CuPt-ordered In2PAs in R3m (-2% biaxial strain in the (0001) plane) was studied in PET-OMat-S (machine-learned potential), where its V/N equals 27.2 Å^3/atom.
cubic FeNi₂O₄ in Fd-3m, cubic ((001)-plane biaxial strain: +1.5%) was studied in WC (remark: doubtful), where its V/N equals 9.2 Å^3/atom.
Within PBEsol, monoclinic Pb₇Se₆Te in C2/m, monoclinic is found to have a V/N of 29.1 Å^3/atom.
Within PW91, cubic SrCaZrTiO₆ in F-43m, cubic is found to have a V/N of 13.0 Å^3/atom.